AlN in P63mc, cleavage through a sheet of C on Al sites in the (10-10) plane, wurtzite structure, 1.62 C per nm² or 1 per 4 primitive cells of the plane, neutral cell, cut between atomic planes 1.79 Å apart, with Al and N outermost on both sides / r²SCAN (remark: not checked against measurements) / change in rigid work of separation per C atom relative to the pure crystal: -1.58 eV / peak tensile stress in unrelaxed cleavage: 46.4 GPa / peak traction change Δσ_max/σ_max,0 relative to the pure crystal: 4.3 %
NTa in P-6m2, no. 187, decohesion at a (10-10) layer of interstitial carbon atoms, WC-type structure, 2.95 C per nm² or 1 per 4 primitive cells of the plane, neutral cell, cut between atomic planes 1.70 Å apart, with N outermost on one side and Ta on the other / r²SCAN (remark: not checked against measurements; r2SCAN probably overstates the clean faces' magnetism) / change in rigid work of separation per C atom relative to the pure crystal: -3.22 eV / peak tensile stress in unrelaxed cleavage: 58.6 GPa / peak traction change Δσ_max/σ_max,0 relative to the pure crystal: -6.9 %